Computed values

a-SiO₂ (1 OH per 6 Si, Si₃₆O₇₅H₆ supercell), reaction Si-O + CH3OH → Si-OCH3 + H-O of one molecule with one Si-O bond, one representative site, d(Si–O) = 1.62 Å, ∠Si–O–Si = 128°, attacked Si bound to 4 O, leaving O to 2 Si
functional: r2SCAN on r2SCAN+rVV10 geometries
remark: barely checked against measurements; the glass is a bond-switching model; probably about 0.2 eV too low, to judge by coupled cluster on molecules; the highest of 2 saddles; a higher saddle may lie on the way
transition state energy ETS (referenced to the free gas and pristine glass): 1.92 eV
ETS − E(lowest state of the molecule beside the bond): 1.70 eV

clean monoclinic HfO₂(-111), reaction CCTBA → CO* + C11H10Co2O5* (dissociative adsorption), in-plane supercell area 1.31 nm²
functional: rev-vdW-DF2//r2SCAN+rVV10
remark: r2SCAN+rVV10 missed its lab check on barriers; a higher saddle may lie on the way; a lower path may exist
ETS relative to separated reactants: 1.70 eV
reverse barrier: 1.37 eV

glassy TiSi₂O₆, reaction Si-O + NH3 → Si-NH2 + H-O of one molecule with one Si-O bond, breaking one 1.61 Å bond picked to give a low-energy product, where the target Si has 4 bonds to O and the outgoing O has 1 to Si and 1 to Ti, meeting at 159°
functional: PBE0-D3(BJ) on r2SCAN+rVV10 geometries
remark: barely checked against measurements; a learned potential made the glass; other bonds change too; probably about 0.2 eV too low, to judge by coupled cluster on molecules; the search is unsure in glasses with a metal; the highest of 3 saddles; includes a lasting rearrangement of the glass
transition state energy ETS (referenced to the free gas and pristine glass): 0.04 eV

glassy GeSe₂, reaction Ge-Se + HBr → Ge-Br + H-Se of one molecule with one Ge-Se bond, local geometry of one site selected for a low transition state: Ge–Se 2.39 Å, Ge–Se–Ge 103°, 4 Se nearest neighbours at the attacked Ge, 2 Ge at the leaving Se
functional: r2SCAN+rVV10
remark: barely checked against measurements; a learned potential made the glass; probably about 0.2 eV too low, to judge by coupled cluster on molecules; the highest of 3 saddles; a higher saddle may lie on the way; counted from a lower form of the glass
transition state energy ETS (referenced to the free gas and pristine glass): 0.19 eV

amorphous SiO₂ (densified), reaction Si-O + HCl → Si-Cl + H-O of one molecule with one Si-O bond, one representative site, d(Si–O) = 1.63 Å, ∠Si–O–Si = 124°, attacked Si bound to 4 O, leaving O to 2 Si
functional: r2SCAN+rVV10
remark: barely checked against measurements; the glass is a bond-switching model; probably about 0.2 eV too low, to judge by coupled cluster on molecules; the attacked bond doesn't fully break
transition state energy ETS (referenced to the free gas and pristine glass): 2.23 eV
ETS − E(lowest state of the molecule beside the bond): 0.91 eV

amorphous Ga2O3, reaction Ga-O + NH3 → Ga-NH2 + H-O of one molecule with one Ga-O bond, at one 1.88 Å bond picked as typical, with the attacked Ga bonded to 4 O, and the leaving O to 3 Ga at angles of 123° and 136° to the bond
functional: rev-vdW-DF2 on r2SCAN+rVV10 geometries
remark: barely checked against measurements; a learned potential made the glass; other bonds change too; probably about 0.2 eV too low, to judge by coupled cluster on molecules; the search is unsure in glasses with a metal; the attacked bond doesn't fully break
transition state energy ETS (referenced to the free gas and pristine glass): 2.14 eV

glassy Zn₂SiO₄, reaction Zn-O + HF → Zn-F + H-O of one molecule with one Zn-O bond, single representative site, r(Zn–O) = 1.95 Å, 4 O on the attacked Zn, 1 Si + 2 Zn on the leaving O, angles to the bond 109°/135°
functional: r2SCAN on r2SCAN+rVV10 geometries
remark: barely checked against measurements; a learned potential made the glass; other bonds change too; probably about 0.2 eV too low, to judge by coupled cluster on molecules; the search is unsure in glasses with a metal; the attacked bond doesn't fully break; a higher saddle may lie on the way
transition state energy ETS (referenced to the free gas and pristine glass): 0.78 eV

hydroxylated hexagonal La₂O₃(0001) at a coverage of 10.0 OH per nm², reaction O-H* + TaCl5 → O-TaCl4* + HCl (first ligand exchange), in-plane supercell area 1.20 nm²
functional: HSE06-D3(BJ)//r2SCAN+rVV10
remark: r2SCAN+rVV10 missed its lab check on barriers; a higher saddle may lie on the way; the saddle covers only a later part of the step; the saddle may be that of another motion
ETS relative to separated reactants: -2.91 eV